Calculated properties

According to PBEsol+DMFT at 600 K, paramagnetic, CaFe2O3 (Pmmn) has a largest instantaneous local moment along one axis by DMFT of 3.87 μB, a paramagnet's largest lasting local moment along one axis by DMFT of 3.85 μB and a gap of the paramagnet by DMFT of 2.3 eV. According to r2SCAN+DMFT at 600 K, paramagnetic, CaCu3O4 (Pm-3n) has a largest instantaneous local moment along one axis by DMFT of 0.92 μB and a paramagnet's largest lasting local moment along one axis by DMFT of 0.79 μB.